Computed values

We ran r²SCAN on an O vacancy near the SiO$_{2}$/Si$_{0.75}$Ge$_{0.25}$(001) interface, Si$_{0.75}$Ge$_{0.25}$ coherently strained to Si (2.0 Å into the amorphous SiO2 from interface 1, total charge 0, reaction: Si-Si + HCl → Si-Cl + H-Si) (remark: one path at one site in one model; may include a change elsewhere in the stack; not checked against measurements) and found that its activation barrier in the forward direction is 0.93 eV, its E$_{TS}$ − E$_{FS}$ is 2.26 eV and its energy of reaction (final minus initial state) is -1.34 eV.
When a non-defective Hf-O bond near the HfO$_{2}$-on-GaN(0001) interface (1.4 Å into the amorphous HfO2 from interface 1, the Ga face, (0001), of GaN against HfO2, total charge 0, reaction: among the atoms of Hf-O + H2, a step that breaks H-H and forms O-H, Hf-H and Hf-H) is calculated with r²SCAN (remark: one path at one site in one model; a more direct path may be much lower; not checked against measurements), the activation barrier in the forward direction is 0.96 eV and the E$_{TS}$ − E$_{FS}$ is 0.98 eV.